DFT results

rhombohedral BiSbSe$_{3}$ (R3m, #160), at 8 GPa by r2SCAN → density of electronic states g(E) within roughly 0.2 eV on either side of the Fermi level 0.114 states/eV per atom
TlGa2Sb3 (I-4m2) by PBE → density of electronic states g(E) within roughly 0.2 eV on either side of the Fermi level 0.061 states/eV per atom
cubic TaW (Pm$\bar{3}$m, #221) by PBE → density of electronic states g(E) within roughly 0.2 eV on either side of the Fermi level 0.731 states/eV per atom, average Fermi velocity 6.771 10⁵ m/s, polycrystalline shear modulus in the Voigt-Reuss-Hill approximation 71.60 GPa, Young's modulus (Voigt–Reuss–Hill average) 195.9 GPa, energy relative to the Cmmm phase -35.72 meV per atom, ν$_{H}$ 0.368
CoAuBi4 (C2/m) by vdW-DF2 → density of electronic states g(E) within roughly 0.2 eV on either side of the Fermi level 0.764 states/eV per atom